Calculated properties

Crystal, Symmetry, System, Method, Remark, Result
4H-SiC, "P63mc, hexagonal", "boron replacing carbon adjacent to magnesium replacing silicon (B_{C}–Mg_{Si}), on the quasi-cubic site of C and the quasi-cubic site of Si, net spin 1 μB at charge -2 and 0 μB at charge -3", HISS, the pair isn't bound at some charges; such values missed their lab check, emission linewidth at 0 K for hole capture by the -3 charge state 0.43 eV
Si-I, -, "substitutional gold adjacent to a chromium interstitial (Au_{Si}–Cr_{i}), total magnetization (μB): 2 for q = +1, 3 for q = 0", r²SCAN, may be a broken-symmetry spin state; such values missed their lab check, full width at half maximum of the emission band at 0 K for electron capture at charge +1 0.10 eV
wurtzite AlN, "P63mc, hexagonal", "arsenic replacing nitrogen (As_{N}), total magnetization (μB): 2 for q = +2, 1 for q = +1", HSE, the spin is unsure; such values missed their lab check, full width at half maximum of the emission band at 0 K for electron capture at charge +2 0.50 eV
hexagonal GaN, -, "calcium replacing gallium adjacent to phosphorus replacing nitrogen (Ca_{Ga}–P_{N}), total magnetic moment 1 μB for q = +2 and 0 μB for q = +1, metastable configuration at q = +2", DD-r²SCAN, it has rearranged away from the named sites; one charge is never the lowest (negative U); such values missed their lab check, full width at half maximum of the emission band at 0 K for electron capture at charge +2 0.45 eV
corundum (Al2O3), -, "carbon replacing oxygen (C_{O}), total magnetic moment 0 μB for q = +6 and 1 μB for q = +5, metastable configuration at q = +5", r²SCAN, it has rearranged away from the named sites; one charge is never the lowest (negative U); the same atoms are lower as another defect; an unsure charge correction; such values missed their lab check, full width at half maximum of the emission band at 0 K for electron capture at charge +6 0.72 eV
monoclinic ZrO2, -, "carbon replacing oxygen (C_{O}), oxygen site having 3 zirconium neighbours, mean distance 2.09 Å, excess of spin-up over spin-down worth 2 μB at charge +2 and 1 μB at charge +1, charge +1 relaxed to a metastable form", HISS, one charge is never the lowest (negative U); the spin is unsure; the host also self-traps holes; such values missed their lab check, emission linewidth at 0 K for hole capture by the +1 charge state 0.59 eV
baddeleyite-type HfO2, -, "nitrogen replacing oxygen adjacent to nitrogen replacing oxygen (N_{O}–N_{O}), on O bonded to 4 Hf at 2.20 Å on average and O bonded to 4 Hf at 2.20 Å on average, magnetization 1 μB per cell at charge -1 and 0 μB per cell at charge -2, not the lowest-energy form at charge -2", HISS, one charge is never the lowest (negative U); the pair isn't bound at some charges; such values missed their lab check, full width at half maximum of the emission band at 0 K for electron capture at charge -1 0.55 eV
tetragonal TiSrO3, "I4/mcm, tetragonal", "palladium replacing titanium (Pd_{Ti}), total magnetization (μB): 0 for q = 0, 1 for q = -1", DD-r²SCAN, depends on the cell's size; may include a distortion of the host itself; such values missed their lab check, emission linewidth at 0 K for hole capture by the -1 charge state 0.57 eV
zinc-blende CdTe, "F-43m, cubic", "copper replacing cadmium (Cu_{Cd}), total magnetization (μB): 1 for q = 0, 0 for q = -1", r²SCAN, such values missed their lab check, full width at half maximum of the emission band at 0 K for electron capture at charge 0 0.08 eV; emission linewidth at 0 K for hole capture by the -1 charge state 0.08 eV
monoclinic Ga2O3, -, "rhodium replacing gallium (Rh_{Ga}), on Ga bonded to 6 O at 2.00 Å on average, magnetization 1 μB per cell at charge +1 and 0 μB per cell at charge 0", DD-r²SCAN, the host also self-traps holes; such values missed their lab check, emission linewidth at 0 K for hole capture by the 0 charge state 0.52 eV
ordered Hf0.5Zr0.5O2, "Pc, monoclinic", "lanthanum replacing zirconium adjacent to an oxygen-site vacancy (La_{Zr}–V_{O}), on the O sublattice with 1 Hf and 2 Zr neighbours, average bond length 2.11 Å, total magnetization 1 μB for q = 0 and 0 μB for q = -1", HISS, the host also self-traps holes; such values missed their lab check, emission linewidth at 0 K for hole capture by the -1 charge state 0.50 eV
BN, "F-43m, cubic", "nitrogen antisite on the boron site (N_{B}), total magnetization (μB): 1 for q = +1, 0 for q = 0", HISS, such values missed their lab check, full width at half maximum of the emission band at 0 K for electron capture at charge +1 0.76 eV; emission linewidth at 0 K for hole capture by the 0 charge state 0.74 eV
MgO (magnesium oxide), "Fm-3m, cubic", "zirconium replacing magnesium (Zr_{Mg}), total magnetization (μB): 0 for q = +2, 1 for q = +1", HISS, such values missed their lab check, emission linewidth at 0 K for hole capture by the +1 charge state 0.77 eV
zinc-blende Si0.5Ge0.5, -, "antimony replacing silicon adjacent to a silicon-site vacancy (Sb_{Si}–V_{Si}), chemically ordered alloy, total spin moment of 1 μ_B in the 0 charge state and 2 μ_B in the -1 charge state", HISS, the same atoms are lower as another defect; the spin is unsure; such values missed their lab check, full width at half maximum of the emission band at 0 K for electron capture at charge 0 0.09 eV
rutile GeO2, "P42/mnm, tetragonal", "zinc replacing germanium (Zn_{Ge}), total magnetization (μB): 3 for q = +1, 2 for q = 0", DD-r²SCAN, such values missed their lab check, full width at half maximum of the emission band at 0 K for electron capture at charge +1 0.55 eV
InGaZnO4 (indium gallium zinc oxide), "P2/m, monoclinic", "hafnium replacing indium adjacent to a gallium-site vacancy (Hf_{In}–V_{Ga}), ordered cation arrangement, In site with 6 O at 2.19 Å on average, magnetization 0 μB in charge state +2, 1 μB in charge state +1, metastable geometry in both charge states +2 and +1", DD-r²SCAN, the same atoms are lower as another defect; the spin is unsure; may be a broken-symmetry spin state; such values missed their lab check, full width at half maximum of the emission band at 0 K for electron capture at charge +2 0.49 eV
alpha-quartz SiO2, P3221, "Tc on Si's site, net spin 2 μB at charge +1 and 1 μB at charge 0", HISS, the spin is unsure; such values missed their lab check, full width at half maximum of the emission band at 0 K for electron capture at charge +1 0.59 eV; emission linewidth at 0 K for hole capture by the 0 charge state 0.62 eV
bixbyite In2O3, "Ia-3, cubic", "cobalt replacing indium (Co_{In}), indium site having 6 oxygen neighbours, mean distance 2.18 Å, excess of spin-up over spin-down worth 3 μB at charge +1 and 4 μB at charge 0, charge +1 relaxed to a metastable form", DD-r²SCAN, such values missed their lab check, full width at half maximum of the emission band at 0 K for electron capture at charge +1 0.54 eV
zinc-blende GaAs, F-43m, "Ga on As's site next to interstitial H, net spin 1 μB at charge 0 and 0 μB at charge -1", HSE, such values missed their lab check, full width at half maximum of the emission band at 0 K for electron capture at charge 0 0.17 eV; emission linewidth at 0 K for hole capture by the -1 charge state 0.12 eV
hexagonal La2O3, P-3m1, "Ni on La's site, net spin 2 μB at charge -1 and 1 μB at charge -2, in a metastable form at charge -1", DD-r²SCAN, it has rearranged away from the named sites; such values missed their lab check, full width at half maximum of the emission band at 0 K for electron capture at charge -1 0.47 eV
C, Fd-3m, "Cl on C's site, net spin 2 μB at charge +1 and 3 μB at charge 0", HSE, the spin is unsure; such values missed their lab check, full width at half maximum of the emission band at 0 K for electron capture at charge +1 0.49 eV
rutile SnO2, "P42/mnm, tetragonal", "osmium replacing tin (Os_{Sn}), total magnetization (μB): 3 for q = +1, 2 for q = 0", r²SCAN, such values missed their lab check, emission linewidth at 0 K for hole capture by the 0 charge state 0.44 eV
wurtzite BeO, P63mc, "B on Be's site, net spin 1 μB at charge 0 and 0 μB at charge -1", HSE, one charge is never the lowest (negative U); such values missed their lab check, emission linewidth at 0 K for hole capture by the -1 charge state 1.12 eV
zinc-blende GaP, "F-43m, cubic", "arsenic replacing gallium (As_{Ga}), total magnetization (μB): 0 for q = +2, 1 for q = +1", DD-r²SCAN, the same atoms are lower as another defect; such values missed their lab check, full width at half maximum of the emission band at 0 K for electron capture at charge +2 0.21 eV; emission linewidth at 0 K for hole capture by the +1 charge state 0.20 eV
β-Si3N4, -, "magnesium replacing silicon adjacent to a silicon antisite on the nitrogen site (Mg_{Si}–Si_{N}), nitrogen site having 3 silicon neighbours, mean distance 1.74 Å, excess of spin-up over spin-down worth 1 μB at charge +2 and 0 μB at charge +1, charge +1 relaxed to a metastable form", DD-r²SCAN, it has rearranged away from the named sites; a lower electronic state was found; such values missed their lab check, full width at half maximum of the emission band at 0 K for electron capture at charge +2 0.49 eV; emission linewidth at 0 K for hole capture by the +1 charge state 0.55 eV
diamond-cubic Ge, -, "substitutional arsenic adjacent to a lattice vacancy (As_{Ge}–V_{Ge}), total magnetization (μB): 0 for q = -1, 1 for q = -2", HSE, the spin is unsure; depends on the cell's size; such values missed their lab check, full width at half maximum of the emission band at 0 K for electron capture at charge -1 0.07 eV; emission linewidth at 0 K for hole capture by the -2 charge state 0.04 eV
Si2N2O, Cmc21, "Bi on Si's site, net spin 0 μB at charge -1 and 1 μB at charge -2", HISS, it has rearranged away from the named sites; one charge is never the lowest (negative U); such values missed their lab check, emission linewidth at 0 K for hole capture by the -2 charge state 0.50 eV
C-type Y2O3, -, "cobalt replacing yttrium (Co_{Y}), yttrium site having 6 oxygen neighbours, mean distance 2.28 Å, excess of spin-up over spin-down worth 3 μB at charge -1 and 2 μB at charge -2, charge -1 relaxed to a metastable form", HSE, one vibration describes it poorly; the host also self-traps holes; such values missed their lab check, emission linewidth at 0 K for hole capture by the -2 charge state 0.43 eV